Computed values

formula	symmetry	system	functional	remark	result
a Si dangling bond (backed by three O) with added S near the interface of SiO2 on Si(001)	-	3.1 Å into the amorphous SiO2 from interface 1	HSE	one site in one model; the site was built around H, so may be tight; a lower structure may be missing; not checked against measurements	binding energy E_b referenced to an isolated S atom, positive for a bound state, with the defect charge unchanged at 0 3.89 eV; binding energy E_b referenced to an isolated S atom, positive for a bound state, with the defect charge unchanged at -1 5.31 eV; binding energy relative to an isolated S atom with the Fermi level at the Si valence band maximum (positive = bound) 3.64 eV; binding energy referenced to a single S atom in vacuum (Fermi level midway between the Si VBM and CBM, positive for exothermic binding) 4.35 eV; S binding energy with respect to the isolated atom, Fermi energy at the conduction-band edge of Si (positive if binding is favourable) 4.92 eV
initially bare Ru(10-10), after adsorbing 26.2 O per nm²	-	removal of one surface atom as Ru(g), 0.92 nm² cell	RPBE//r²SCAN+rVV10	not checked against measurements; a rebuilt layer, which a real surface needn't reach; an upper bound; its electronic state is in doubt; r2SCAN+rVV10's magnetism here may be an artefact	energy of removal at the most favourable site found, using surface ligands where any are needed 5.94 eV
copper	Fm-3m, No. 225	unsupported 0.76-nm-thick nanosheet with (110) faces, made, 6 atomic layers, with 5.5 O atoms/nm² adsorbed in an ordered layer on the top face, 300 K, current along [1-10]	PBEsol on rescaled r²SCAN geometries	not checked against measurements	ballistic conductance per unit width G/W 7.20 G₀/nm; ballistic Landauer conductance per cross-sectional area G/A 0.738 ×10¹⁵ S/m²; Sharvin conductance per unit area relative to the bulk value 0.623; σ/σ_bulk (same constant τ) 0.355; ballistic conductance relative to the clean film along the same crystal direction 0.548
gas-phase abstraction SiH(N(CH3)2)3 + OH → Si(N(CH3)2)3 + H2O	-	-	ωB97M-V//ωB97X-D3(BJ)	-	enthalpy of reaction at 298 K -88.7 kJ/mol; Δ_rG(100 °C, 1 bar) -101.3 kJ/mol; Δ_rG(200 °C, 1 bar) -104.4 kJ/mol; Δ_rG(300 °C, 1 bar) -107.3 kJ/mol; Δ_rG(400 °C, 1 bar) -110.1 kJ/mol
hydroxylated monoclinic HfO2(001), with 7.6 bridging OH per nm²	-	reaction O-H* + (O)2Hf(NEtMe)2* → (O)3Hf(NEtMe)* + HNEtMe (later ligand exchange; following O-H* + Hf(NEtMe)4 → O-Hf(NEtMe)3* + HNEtMe and then O-H* + O-Hf(NEtMe)3* → (O)2Hf(NEtMe)2* + HNEtMe; the grafted Hf is bonded to three O of the surface), 1.06 nm² cell	RPBE//r²SCAN+rVV10	not checked against measurements; may be largely strain	reaction energy with products at infinite separation -1.14 eV; reaction energy to the adsorbed products, before desorption -1.24 eV; E_des of the gaseous product 0.10 eV
HNEt2 adsorbed on a free monolayer of MoS2	-	coverage 0.72 per nm², intact	r²SCAN+rVV10	-	total Bader charge summed over the adsorbate atoms, net of nuclear charge 0.02 e; adsorption-induced change in vacuum level, ΔE_vac 0.08 eV
cubic indium(III) phosphide	F-43m, No. 216	Cu interstitial defect (Cu_{i}), charge +1	HSE	rough, as it relaxed to another structure than r2SCAN's; that move may be an artifact of one k-point	minimum copper–phosphorus separation r_min 2.52 Å; Cu–P stretching force constant for the nearest P atom 0.8 eV/Å²; distance from Cu to each of its 2nd to 4th closest P neighbours 2.54 Å; bond-stretching force constant between copper and each of its 2nd to 4th closest phosphorus atoms 0.7 eV/Å²; shortest Cu–In distance around Cu (×3) 3.03 Å; Cu–In bond-stretching stiffness for each of the 3 In atoms closest to Cu 0.9 eV/Å²
the gas-phase dissociative electron attachment e⁻ + Sb(SH)2 → Sb(SH)⁻ + SH	-	-	ωB97M-V//ωB97X-D3(BJ)	not checked against measurements	thermochemical threshold at 0 K 0.99 eV
hydroxylated MgO(111) (13.1 bridging OH/nm²)	-	surface Mg atom (bonded to 5 O, and to O of the adsorbate; 1.1 Å below the adsorbate-free surface's top heavy atom; one of 3 alike) beside reacted atomic O (turned into HO2 (with OH from the slab, on Mg)), coverage 1.09 per nm²	r²SCAN on r²SCAN+rVV10 geometries	other products may be lower	ground-state q_Bader(Mg) 1.67 e; Bader charge on core-ionised Mg, counting the hole's positive charge 2.31 e; range of initial-state Mg 2p3/2 core-level shifts among like atoms (max − min) 0.15 eV
Cp adsorbed on Si-terminated C54-TiSi2(111)	-	-	RPBE//rev-vdW-DF2	the same calculation in rev-vdW-DF2 missed its lab check; the surface itself rearranges	ΔE_form (ref. CH4(g) and H2(g)) 6.63 eV
KCu2Se2	I4/mmm, No. 139	r2SCAN structure	GGA-PBEsol	-	⟨v_F⟩ 3.49 ×10⁵ m/s
clean RuAl(110) slab	-	S atom (in CH3S; bonded to C, and to 2 Ru of the surface) of reacted MeSH (split into CH3S (on Ru) and H (on Ru)), coverage 1.00 per nm²	PBEsol ΔSCF on r²SCAN+rVV10 geometries	its lab check passed, but had no case like this; other products may be lower	binding energy E_b of the sulfur 2p3/2 level with respect to the Fermi energy after calibration to one experimental line 162.44 eV
methyl-functionalized amorphous SiO2 (model of SiOCH) with 2.8 Si-CH3/nm² and 1.4 OH/nm²	-	reaction ethanedithiol → C2H5S2* + H* (by S-H scission, opening one of the surface's Si-O bonds; ethanedithiol = 1,2-ethanedithiol), 1.45 nm² cell	optB88-vdW//r²SCAN+rVV10	r2SCAN+rVV10 missed its lab check on barriers; one patch of a glass that a learned potential made; the slab may have a lower form	surface reaction barrier starting from the adsorbed state 1.47 eV; transition-state level, with the zero of energy at the separated reactants 0.48 eV
gas-phase dissociative electron attachment e⁻ + SnCpMe3 → SnMe3 + Cp⁻	-	-	r²SCAN-D4//ωB97X-D3(BJ)	not checked against measurements	thermochemical threshold at 0 K 0.57 eV
silicon (100)-(2×1) with a single hydrogen on each dimer atom	-	etch step (*Si)Si(OH)3 + H2O(g) → *SiH + Si(OH)4(g) (H2O breaking the last Si-Si back bond; once the site has reacted with 2 H2O), 1.18 nm² cell	r²SCAN+rVV10	-	Si-H distance of the newly formed bond in the product 1.48 Å
Ir(CH2CHCH2)3 adsorbed at the (011) face of IrSi with Si termination (axis convention b < a < c)	-	-	rev-vdW-DF2	-	shortest interfacial Ir–Si bond, adsorbate Ir to surface Si 2.47 Å; shortest interfacial C–Si bond, adsorbate C to surface Si 1.91 Å; length of the longest Ir-C bond within the adsorbed species 2.30 Å; longest intra-adsorbate C-C bond length 1.51 Å